Compound; Space group; System; Method; Remark; Result
MgO5SiTi; Cc, No. 9; hole carriers; HSE06 with spin–orbit coupling; -; "thermopower at 300 K for a doping level of 1e+18 cm⁻³ 773 μV K⁻¹; thermopower at 300 K for a doping level of 1e+19 cm⁻³ 574 μV K⁻¹; thermopower at 300 K for a doping level of 1e+20 cm⁻³ 376 μV K⁻¹; thermopower at 300 K for a doping level of 1e+21 cm⁻³ 182 μV K⁻¹"
CCdFO3Rb; P-6m2, No. 187; electrons in the conduction band; r2SCAN with spin–orbit coupling; -; "thermopower at 300 K for a doping level of 1e+18 cm⁻³ -386 μV K⁻¹; thermopower at 300 K for a doping level of 1e+19 cm⁻³ -197 μV K⁻¹; thermopower at 300 K for a doping level of 1e+20 cm⁻³ -60 μV K⁻¹"
calcium titanate (CaTiO3); Imma, No. 74; hole carriers; HSE06 with spin–orbit coupling; -; "thermopower at 300 K for a doping level of 1e+18 cm⁻³ 640 μV K⁻¹; thermopower at 300 K for a doping level of 1e+19 cm⁻³ 442 μV K⁻¹; thermopower at 300 K for a doping level of 1e+20 cm⁻³ 247 μV K⁻¹; thermopower at 300 K for a doping level of 1e+21 cm⁻³ 84 μV K⁻¹"
CuS4ScZr; Imma, No. 74; hole carriers; r2SCAN with spin–orbit coupling; The undoped crystal's own electrons and holes change the coefficient by 10 μV/K or more up to 10¹⁹ per cm³ at 300 K, up to 10²⁰ at 600 K and up to 10²⁰ at 900 K, and the second set's often at heavier doping and lower temperature too. Those values, of which some even have their sign reversed, hang on the gap, and on giving electrons and holes the same relaxation time. r2SCAN usually makes a gap too narrow. HSE06 gives these bands a gap of 0.74 eV; "thermopower at 300 K for a doping level of 1e+18 cm⁻³ 29 μV K⁻¹; thermopower at 300 K for a doping level of 1e+19 cm⁻³ 297 μV K⁻¹; thermopower at 300 K for a doping level of 1e+20 cm⁻³ 165 μV K⁻¹; thermopower at 300 K for a doping level of 1e+21 cm⁻³ 50 μV K⁻¹"
ordered SnSe0.5S0.5; Pmn21, No. 31; electrons in the conduction band; r2SCAN with spin–orbit coupling; The undoped crystal's own electrons and holes change the coefficient by 10 μV/K or more up to 10¹⁸ per cm³ at 900 K, and the second set's often at heavier doping and lower temperature too. Those values hang on the gap, and on giving electrons and holes the same relaxation time. r2SCAN usually makes a gap too narrow. HSE06 gives these bands a gap of 1.01 eV; "thermopower at 300 K for a doping level of 1e+18 cm⁻³ -383 μV K⁻¹; thermopower at 300 K for a doping level of 1e+19 cm⁻³ -194 μV K⁻¹; thermopower at 300 K for a doping level of 1e+20 cm⁻³ -74 μV K⁻¹; thermopower at 300 K for a doping level of 1e+21 cm⁻³ -39 μV K⁻¹"
Bi2ScAlO6; P21/c; electrons; HSE06 with spin–orbit coupling; -; "thermopower at 300 K for a doping level of 1e+18 cm⁻³ -525 μV K⁻¹; thermopower at 300 K for a doping level of 1e+19 cm⁻³ -334 μV K⁻¹; thermopower at 300 K for a doping level of 1e+20 cm⁻³ -185 μV K⁻¹; thermopower at 300 K for a doping level of 1e+21 cm⁻³ -101 μV K⁻¹"
BaMgP2Sr; Cmc21, No. 36; electrons in the conduction band; HSE06 with spin–orbit coupling; -; "thermopower at 300 K for a doping level of 1e+18 cm⁻³ -396 μV K⁻¹; thermopower at 300 K for a doping level of 1e+19 cm⁻³ -206 μV K⁻¹; thermopower at 300 K for a doping level of 1e+20 cm⁻³ -66 μV K⁻¹"
beta-barium hexafluorozirconate; -; hole carriers; r2SCAN with spin–orbit coupling; -; "thermopower at 300 K for a doping level of 1e+18 cm⁻³ 703 μV K⁻¹; thermopower at 300 K for a doping level of 1e+19 cm⁻³ 505 μV K⁻¹; thermopower at 300 K for a doping level of 1e+20 cm⁻³ 312 μV K⁻¹; thermopower at 300 K for a doping level of 1e+21 cm⁻³ 146 μV K⁻¹"
Al2Ca4O11Si2; C2, No. 5; hole carriers; r2SCAN with spin–orbit coupling; -; "thermopower at 300 K for a doping level of 1e+18 cm⁻³ 792 μV K⁻¹; thermopower at 300 K for a doping level of 1e+19 cm⁻³ 593 μV K⁻¹; thermopower at 300 K for a doping level of 1e+20 cm⁻³ 395 μV K⁻¹; thermopower at 300 K for a doping level of 1e+21 cm⁻³ 196 μV K⁻¹"
lithium azide (LiN3); C2/m, No. 12; hole carriers; HSE06 with spin–orbit coupling; -; "thermopower at 300 K for a doping level of 1e+18 cm⁻³ 640 μV K⁻¹; thermopower at 300 K for a doping level of 1e+19 cm⁻³ 442 μV K⁻¹; thermopower at 300 K for a doping level of 1e+20 cm⁻³ 247 μV K⁻¹; thermopower at 300 K for a doping level of 1e+21 cm⁻³ 89 μV K⁻¹"
AsPdTb; Pnma, No. 62; electrons in the conduction band; r2SCAN with spin–orbit coupling; The undoped crystal's own electrons and holes change the coefficient by 10 μV/K or more up to 10¹⁹ per cm³ at 300 K, up to 10²⁰ at 600 K and up to 10²⁰ at 900 K, and the second set's often at heavier doping and lower temperature too. Those values hang on the overlap, and on giving electrons and holes the same relaxation time. r2SCAN can close a real gap. In the DFT code and without spin-orbit coupling, HSE06 gives these bands no gap; "thermopower at 300 K for a doping level of 1e+18 cm⁻³ -2 μV K⁻¹; thermopower at 300 K for a doping level of 1e+19 cm⁻³ -65 μV K⁻¹; thermopower at 300 K for a doping level of 1e+20 cm⁻³ -112 μV K⁻¹; thermopower at 300 K for a doping level of 1e+21 cm⁻³ -48 μV K⁻¹"
Ba2GeS4; P21/m; holes; r2SCAN with spin–orbit coupling; -; "thermopower at 300 K for a doping level of 1e+18 cm⁻³ 564 μV K⁻¹; thermopower at 300 K for a doping level of 1e+19 cm⁻³ 368 μV K⁻¹; thermopower at 300 K for a doping level of 1e+20 cm⁻³ 182 μV K⁻¹; thermopower at 300 K for a doping level of 1e+21 cm⁻³ 42 μV K⁻¹"
Cu2GaInS4; I-42m, No. 121; electrons in the conduction band; HSE06 with spin–orbit coupling; -; "thermopower at 300 K for a doping level of 1e+18 cm⁻³ -272 μV K⁻¹; thermopower at 300 K for a doping level of 1e+19 cm⁻³ -107 μV K⁻¹; thermopower at 300 K for a doping level of 1e+20 cm⁻³ -29 μV K⁻¹"
dolomite calcium magnesium carbonate; R-3, No. 148; hole carriers; r2SCAN with spin–orbit coupling; The holes are so heavy that they may hop rather than move in bands, which the calculation assumes; "thermopower at 300 K for a doping level of 1e+18 cm⁻³ 845 μV K⁻¹; thermopower at 300 K for a doping level of 1e+19 cm⁻³ 646 μV K⁻¹; thermopower at 300 K for a doping level of 1e+20 cm⁻³ 448 μV K⁻¹; thermopower at 300 K for a doping level of 1e+21 cm⁻³ 248 μV K⁻¹"
Cu2In2MgS5; Cm, No. 8; electrons in the conduction band; r2SCAN with spin–orbit coupling; The undoped crystal's own electrons and holes change the coefficient by 10 μV/K or more up to 10¹⁸ per cm³ at 600 K and up to 10¹⁹ at 900 K, and the second set's often at heavier doping and lower temperature too. Those values hang on the gap, and on giving electrons and holes the same relaxation time. r2SCAN usually makes a gap too narrow. HSE06 gives these bands a gap of 1.26 eV; "thermopower at 300 K for a doping level of 1e+18 cm⁻³ -250 μV K⁻¹; thermopower at 300 K for a doping level of 1e+19 cm⁻³ -95 μV K⁻¹; thermopower at 300 K for a doping level of 1e+20 cm⁻³ -29 μV K⁻¹"
SSeZr; P3m1, No. 156; hole carriers; r2SCAN with spin–orbit coupling; The undoped crystal's own electrons and holes change the coefficient by 10 μV/K or more up to 10¹⁹ per cm³ at 900 K, and the second set's often at heavier doping and lower temperature too. Those values hang on the gap, and on giving electrons and holes the same relaxation time. r2SCAN usually makes a gap too narrow. HSE06 gives these bands a gap of 1.19 eV; "thermopower at 300 K for a doping level of 1e+18 cm⁻³ 484 μV K⁻¹; thermopower at 300 K for a doping level of 1e+19 cm⁻³ 295 μV K⁻¹; thermopower at 300 K for a doping level of 1e+20 cm⁻³ 143 μV K⁻¹; thermopower at 300 K for a doping level of 1e+21 cm⁻³ 41 μV K⁻¹"